crystal & space group & functional & result \\
\hline
ScZr2Zn9 & R-3m & r²SCAN & bulk modulus K 106 GPa \\
Ag3SnF7 & Cm & HSE & computed minimum direct energy gap 2.94 eV; computed E_g^SOC 2.77 eV; computed smallest same-k valence-to-conduction gap with SOC 2.86 eV \\
Na3ScNp2Se6 & C2/m & r2SCAN+rVV10 & electron band mass 0.43 m₀ \\
LiBa2TcN4 & P21/m & r²SCAN & mean Li Bader volume 3.4 Å³; mean Ba Bader volume 24.9 Å³; mean Tc Bader volume 11.7 Å³; mean N Bader volume 18.0 Å³ \\
NbVFe4 & F-43m & r²SCAN & 4d orbital population per Nb atom (occupied states) 4.4; Nb 4d-band center vs. E_F (occupied states) -2.75 eV; 3d orbital population per V atom (occupied states) 3.8; V 3d-band center vs. E_F (occupied states) -2.06 eV; 3d orbital population per Fe atom (occupied states) 6.8; Fe 3d-band center vs. E_F (occupied states) -2.65 eV \\
Ca3Au3Ga2 & Cmcm & r²SCAN & volume-normalized absorption cross section of a small nanosphere in water (400–700 nm) 26 μm²/μm³; volume-normalized absorption cross section of a small nanosphere in water (700–1350 nm) 4.9 μm²/μm³ \\
YPd2GeSi & P4/nmm & r²SCAN & bare conduction-electron plasma energy E_p 5.18 eV; lowest of the three principal unscreened plasma energies 4.19 eV; first (lowest) plasmon energy 15.26 eV; plasmonic quality factor −ε_1/ε_2 at 633 nm 0.75; percentage of solar radiation absorbed by an opaque slab 37 %; visible light transmittance of a 10 nm film 41 % \\
In2Ga6Sn & P-3m1 & r²SCAN & density of states at the Fermi energy 0.35 per eV per atom \\